Q: What does r²SCAN give for an O atom (bonded to 1 In, 1 Ga and 2 Zn; to 2 In and 2 Zn without the defect; 2.39 Å from the defect) at an O vacancy (charge 0; the missing O was bonded to 2 Ga and 1 Zn; nearest metals Zn at 1.5 Å, Ga at 1.5 Å, Ga at 2.6 Å, In at 3.3 Å and In at 3.8 Å) in reduced-density amorphous InGaZnO₄ (ρ = 5.24 g cm⁻³) (remark: not checked against measurements; a learned potential made the glass; includes a lasting rearrangement of the glass; with the core hole its sign may differ)?
A: The initial-state O 1s binding-energy shift (relative to its element's mean in the defect-free film) is -0.22 eV and the initial-state O 1s binding-energy shift (relative to the same atom without the defect) is 0.14 eV.